DFT results

Compound	Space group	System	Functional	Remark	Result
BaO$_{6}$Ta$_{2}$(11$\bar{2}$0)	P$\bar{3}$1m	10.7 Å film	BEEF-vdW	doubtful: it includes the strain energy of another functional's geometry	surface energy 0.82 J/m²
AlCu$_{4}$GaNi$_{6}$	C2/m	-	HISS	-	density of states within about 0.4 eV of the Fermi level 0.239 states/eV per atom
Nb2Pt	I4/mcm	(101) surface, 12.0 Å film	HISS	-	work function 4.40 eV
PbSn4S5	I4	-	HISS	-	electron effective mass 0.30 electron masses